Calculated properties

Q: What does PBEsol ΔSCF on r2SCAN+rVV10 geometries give for a C atom (in a molecule with no bond to the surface; bonded to H and 2 C; one of 5 alike) of intact adsorbed PhSH on a-SiO2 functionalized with OH at 4.1 groups/nm² (coverage 0.69 per nm²) (remark: not checked against measurements; one small patch, and a learned potential made the glass; the surface is metastable, as it has a lower form)?
A: The core-level C 1s binding-energy shift (relative to C bonded to H and 2 C in gaseous PhSH, 1.39 and 1.39 Å from its heavy neighbours) is -0.79 eV.